With transition-state theory on optB88-vdW//r2SCAN+rVV10 (no better than guessing on published processes), we obtain for the initial uptake of Mo(CO)6 after the inhibitor pyrrole (100 Pa; a layer with a one-molecule gap in each cell wherever it stays) on clean W(110) vs. a-Si3N4 bearing 4.3 NH2/nm² and 4.3 NH/nm² (precursor partial pressure 10 Pa) (remark: r2SCAN+rVV10 missed its lab check on sticking probabilities; first steps on ideal surfaces, not a film's selectivity; one patch of a glass that a learned potential made; the limits are for a further step that takes 1 s or no time; the slab has a lower form; this approach missed its lab check on selectivity; uptake on Si3N4 is rough; uptake on W(110) is rough) a lower limit of log10 of the uptake rate on W(110) over that on Si3N4 (350 °C) of 0.9 and a upper limit of log10 of the uptake rate on W(110) over that on Si3N4 (350 °C) of 3.4.